Computed values

## Ba6Ga5O in R-3c, neutral Ba vacancy, 24-atom cell
r2SCAN results
largest displacement of a host atom: 0.383 Å

## NbRu2Al in Fm-3m, Bi substituting for Nb, 25% Bi
HISS results
N(E) within ~0.4 eV of E_F: 0.024 states/eV per atom

## Sb6SeTe8, neutral vacancy on the Sb sublattice (next to 1 Se and 5 Te) in a sheet, 30-atom cell, μ_i = μ_i(pure element)
PBEsol results
formation enthalpy: 1.5 eV

## rhombohedral Mg3CaO8 in No. 148
SevenNet-l3i5 (machine-learned potential) results
atomic volume: 11 Å³ per atom

## zinc oxide, Zn-site Na, 1 out of 18
HSE06 results
calculated maximum bandgap in the neighbourhood of the Fermi energy: 2.553 eV
calculated energy of the lowest unoccupied state relative to the highest occupied state: 0.000 eV
measured: undoped ZnO (adamantine, P63mc): band gap 3.3 eV (300 K)

## orthorhombic AlGaInSb3 in No. 38
PBEsol results
formation enthalpy: 0.0 eV atom⁻¹

## YFeSi in P4/nmm, Zr substituting for Y, 1 in 8
r2SCAN results
lattice constant a: 4.016 Å
c: 6.437 Å
average distance from the dopant site to its 10 nearest neighbors: 2.873 Å
ΔV_atom/V_atom: -1.399 %

## Zn2Cr3O8 in C2/m, (100) surface, 9.5 Å film
PBEsol results
γ_surf: 0.5 J/m²

## Sr3Ga2O6 in I4/mmm, (101) surface, 11.3 Å film
HSE06 results
average nearest-neighbor distance: 2.066 Å
vertical distance between the film's topmost and bottommost nuclei: 10.96 Å
minimum atomic pair distance r_min: 1.816 Å

## TiMo5Al2 in P-4m2, neutral Ti-on-Al antisite, 32-atom cell
r2SCAN results
N(E) within ~0.4 eV of E_F: 0.576 states/eV per atom

## monoclinic Pb4SnSe5S in No. 12
PBEsol results
remark: doubtful: the cell and its end members may not have kept one structure
ΔH_mix relative to Sn5Se5S (C2/m) and Pb5Se5S (C2/m): -4.508 meV atom⁻¹

## V9Cu in Cmmm, (010) surface, 7.9 Å film
PBEsol results
electron work function: 4.7 eV

## CrRh2 in I4/mmm, (101) surface, 12.9 Å film
r2SCAN+rVV10 results
remark: doubtful: it includes the strain energy of another functional's geometry
γ_surf: 3.0 J/m²

## trigonal lead selenide in No. 164, neutral vacancy on the Se sublattice, periodic cell with 36 atoms
M06-SX results
remark: doubtful: the cells may differ in a second way, such as a distortion that only some of them made, so their differences needn't come from the stated change
calculated maximum bandgap in the neighbourhood of the Fermi energy: 0.498 eV
calculated energy of the lowest unoccupied state relative to the highest occupied state: 0.498 eV
measured: undoped PbSe (Fm-3m): band gap 0.27 eV (approximate)

## monoclinic ZnMg2Te3(010) surface in No. 9, 6.7-Å-thick slab
HSEsol results
valence band maximum below the vacuum level: 6.2 eV

## CsYCdBr6 in P312, neutral Li interstitial, 27-atom cell, from the pure elements
PBEsol results
remark: doubtful: the cell's symmetry or starting geometry may have kept it from a lower structure
formation enthalpy: -0.4 eV

## tetragonal rubidium calcium chloride(100) surface in No. 127, 3.7-Å-thick slab
HSE12 results
valence band maximum below the vacuum level: 7.7 eV

## KCs2I3, (11-20)-oriented slab, t_film ≈ 10 Å, surface ∥ parent {110}_cubic, outermost Cs → Tl
HSE06 results
calculated bandgap energy: 3.9 eV

## TaNbW2S8 in P-6m2
r2SCAN results
N(E) within ~0.4 eV of E_F: 0.346 states/eV per atom

## rhombohedral SnCrO2 in No. 166, O-site N, 1 out of 14
PBEsol+DMFT results
largest persistent d-electron local moment in the paramagnet: 2.937 Bohr magnetons
max. d-shell μ_inst: 3.096 Bohr magnetons

## monoclinic Ni5Co in No. 10
SOGGA results
N(E) within ~0.4 eV of E_F: 1.380 states/eV per atom
spin polarisation in the vicinity of the Fermi level: -70.60 %
largest atomic spin magnetic moment: 1.753 Bohr magnetons

## Ba2SrCaO4 in P4/mmm
SevenNet-0 (machine-learned potential) results
atomic volume: 19 Å³ per atom

## orthorhombic Cd3Mg2S5(100) surface in No. 44, 8.1-Å-thick slab
PBEsol results
calculated minimum vertical band gap: 2.252 eV

## Nb2Si in I4/mcm, (100) surface, 12.3 Å film
LDA results
N(E) within ~0.2 eV of E_F: 0.902 states/eV per atom

## SrCaHgAs2 in Cmc21, (110) surface, 12.7 Å film
HSE06 results
calculated minimum vertical band gap: 1.073 eV

## triclinic Hf12Te3S in No. 1
r2SCAN results
atomic volume: 21 Å³ per atom

## orthorhombic Al3Ga3PAs5 in No. 25
PBEsol results
calculated maximum bandgap in the neighbourhood of the Fermi energy: 1.269 eV
calculated energy of the lowest unoccupied state relative to the highest occupied state: 1.269 eV

## hexagonal Cu4Hf3Si2(10-10) surface in No. 189, 21.6-Å-thick slab
HSE06 results
N(E) within ~0.2 eV of E_F: 0.287 states/eV per atom

## tetragonal Ru3Ta5(110) surface in No. 123, 6.7-Å-thick slab
HISS results
calculated bandgap energy: 0.0 eV

## tetragonal Nb3Si2(100) surface in No. 127, 6.7-Å-thick slab
HSE06 results
electron work function: 4.2 eV

## monoclinic GaIr2 in No. 10, neutral H interstitial defect, 24-atom simulation cell, Ga-rich chemical potentials
PBEsol results
formation enthalpy: 0.5 eV

## monoclinic Al8Cu2Ag3Ni in No. 6
SevenNet-0 (machine-learned potential) results
remark: doubtful: it relaxed to a cell whose proportions differ from the given one's by over 8%
transverse elastic wave velocity in the polycrystal: 1.451 km s⁻¹
Debye temperature derived from elastic moduli: 195.6 K